First-principles data

Within ωB97M-V//ωB97X-D3(BJ), the gas-phase ligand exchange Pt(acac)2 + Al(CH3)2Cl → Pt(acac)Cl + Al(acac)(CH3)2 (acac: acetylacetonate) (remark: not checked against measurements) is found to have a reaction enthalpy at 298 K of 12.7 kJ/mol, a Gibbs energy of reaction at 100 °C and 1 bar of -2.6 kJ/mol, a Gibbs energy of reaction at 200 °C and 1 bar of -7.0 kJ/mol, a Gibbs energy of reaction at 300 °C and 1 bar of -11.6 kJ/mol and a Gibbs energy of reaction at 400 °C and 1 bar of -16.2 kJ/mol. Within RPBE on r²SCAN geometries, one impact of a neutral 25 eV O atom on non-crystalline SiO₂ having 1.4 free OH groups per nm² of surface (incident along the normal, aimed at a point 0.1 Å from the highest Si atom, on a line that passes 1.28 Å from O at the top and 1.96 Å from H 0.1 Å above the top, slab at 0 K, at the moment of the greatest force on the projectile) (remark: not checked against measurements; one trajectory, not a mean; a learned potential made the glass) is found to have a potential energy (relative to the slab at rest and the projectile far away) of 17.34 eV. An O atom (bonded to 2 In and 1 Ga; 3.83 Å from the defect) at an O vacancy holding one H (charge -1; as H on metal; the missing O was bonded to 1 In and 2 Ga; nearest metals Ga at 1.6 Å, In at 1.7 Å, Ga at 2.1 Å, In at 3.5 Å and In at 3.6 Å) in amorphous 4:1:1 indium-gallium-zinc oxide was studied in DFT-r2SCAN (remark: not checked against measurements; a learned potential made the glass; it may ionize in a larger cell; metals trap two of the electrons, and in HSE06 such forms are almost never as stable as charge +1; without the cell's charged background, about 0.2 eV higher per unit of positive charge; with the core hole its sign may differ), where its initial-state O 1s binding-energy shift (relative to its element's mean in the defect-free film) equals -0.51 eV and its initial-state O 1s binding-energy shift (relative to the same atom without the defect) equals -0.18 eV. Beryllium on the hafnium site in zircon-type hafnium silicate was studied in DFT-r2SCAN, where its distance from the Be atom to its nearest neighbour, O (charge +2) equals 1.56 Å, its displacement of the Be atom from the lattice site (charge +2) equals 1.09 Å, its distance from the Be atom to its nearest neighbour, O (charge -1) equals 1.56 Å, its displacement of the Be atom from the lattice site (charge -1) equals 1.14 Å, its distance from the Be atom to its nearest neighbour, O (charge -2) equals 1.57 Å and its displacement of the Be atom from the lattice site (charge -2) equals 1.08 Å. Within r²SCAN with half a core hole, an O atom (of a hydroxyl; neighbours Zn at 2.01 Å (which has 4 O), Ga at 2.03 Å (5 O), Zn at 2.12 Å (4 O); H at 0.992 Å; 0.99 Å from the defect) at interstitial H (charge +1; as a hydroxyl; nearest metals Ga at 2.4 Å, Zn at 2.4 Å, Zn at 2.6 Å, In at 2.6 Å and In at 2.7 Å) in amorphous In-Ga-Zn oxide (In:Ga:Zn = 3:2:1) (remark: such values missed their lab check; a learned potential made the glass) is found to have a shift of the onset of the O K-edge absorption (relative to the same atom without the defect) of 2.03 eV and a shift of the centroid of the O K-edge absorption (relative to the same atom without the defect) of 1.67 eV. Within rev-vdW-DF2, 4-layer GaS with AbbA CaaC AccA CaaC stacking (sites lettered from the bottom, anions in capitals) (remark: not checked against measurements) is found to have a valence band maximum relative to the vacuum above of -5.930 eV and a conduction band minimum relative to the vacuum above of -4.167 eV. A vacancy of Ga next to interstitial H in zinc-blende GaP (space group F-43m) (charge 0, spin 1, about C3v symmetry, nucleus: P with 4 Ga at 2.36 to 2.37 Å, 3.9 Å from the atom with the most spin, mean of 3 alike) was studied in DD-PBE0 on HSE06 geometries, where its net spin on the atom (in its Voronoi cell) equals 0.032 electrons. Within RPBE, a single Ir adatom at an A step (with a square microfacet) of Ti(0001) (remark: the adatom is metastable, as it's lower once it enters or rearranges the surface) is found to have an energy at the step's foot relative to the terrace of -0.601 eV. Within DFT-r2SCAN, W at the Σ19 (331)[1-10] symmetric tilt grain boundary in fcc Cu (substituting for Cu 3.3 Å from the boundary plane, one solute atom per 1.11 nm²) (remark: this method missed its lab check) is found to have a segregation energy from a substitutional site in bulk Cu (negative if bound) of -0.07 eV. Within DFT-r2SCAN, calcium on the ruthenium site in ruthenium aluminide (space group #221) is found to have a Bader charge of Ca of 1.13 e, a magnetic moment of Ca of 0 μB, a relaxation volume of 13.0 Å³, a shortest Ca-Al distance of 2.80 Å and a shortest Ca-Ru distance of 2.93 Å. Substitutional rhenium in silicon was studied in DD-RSH-CAM (remark: unreliable, as a larger cell changes the relaxation energy greatly), where its relaxation energy (electron capture at charge 0) equals 0.12 eV. an O vacancy in amorphous In-Sb oxide (In:Sb = 5:1) (Fermi level at the conduction band minimum, against ½O2) was studied in DFT-HSE06 (remark: a learned potential made the glass; not checked against measurements; some of its traps are shallow in r2SCAN, and may ionise in a larger cell; at some sites another trap is over 1 eV lower), where its standard deviation over sites of the formation energy (charge 0) equals 0.46 eV.